{"compound": "amorphous In-Ga-Zn oxide (In:Ga:Zn = 2:3:1)", "system": "O atom (bonded to 2 In and 1 Ga; 3.53 Å from the defect) at an O vacancy holding one H (charge -1; as H on metal; the missing O was bonded to 2 In and 2 Ga; nearest metals In at 1.6 Å, In at 2.1 Å, Ga at 2.2 Å, Ga at 2.3 Å and Zn at 3.4 Å)", "method": "HSE06 on r2SCAN geometries", "remark": "such values missed their lab check; a learned potential made the glass; metals trap two of the electrons, and in HSE06 such forms are almost never as stable as charge +1", "nuclear quadrupole coupling constant C_Q of ¹⁷O [MHz]": 4.23}